Calculated properties

compound & system & functional & remark & d$_{min}$(C–H) [Å] & longest C–H bond length [Å] & lower end of the C–C bond-length range [Å] & length of the longest carbon–carbon bond [Å] & perpendicular height above the outermost heavy atom of the adsorbate-free substrate [Å] \\
\hline
OH-terminated amorphous SiO$_{2}$ (4.1 OH nm⁻²) & C atom (in C4H11O2Si; bonded to 2 H and 2 C) of the adsorbed product of the step O-Si(nPr)(OMe)2* + H2O → O-Si(nPr)(OH)(OMe)* + MeOH (earlier: Si(nPr)(OMe)3 binds at O-H and loses OMe as MeOH), surface coverage 0.69 nm⁻² & r2SCAN+rVV10 & one small patch, and a learned potential made the glass; the surface is metastable, as it has a lower form; the product may have lower forms & 1.09 & 1.10 & 1.52 & 1.54 & -0.6 \\